Calculated properties

formula & symmetry & theory & result \\
\hline
Sr₃CaBi₂ & Ibam & r²SCAN+rVV10 & calculated direct gap Eg^dir 0.50 eV; calculated band gap with SOC 0.10 eV \\
LiBi₃O₄Cl₂ & Amm2 & HSE06 & calculated direct gap Eg^dir 3.97 eV; calculated band gap with SOC 3.19 eV; calculated direct gap Eg,dir with spin-orbit coupling included 3.70 eV \\
Rb₃K₂AtO₆ & C2/m & r2SCAN & calculated direct gap Eg^dir 1.55 eV; calculated band gap with SOC 1.55 eV; calculated direct gap Eg,dir with spin-orbit coupling included 1.58 eV \\
SrSnSeS & Pmm2 & HSE06 & calculated direct gap Eg^dir 0.59 eV; calculated band gap with SOC 0.47 eV; calculated direct gap Eg,dir with spin-orbit coupling included 0.47 eV \\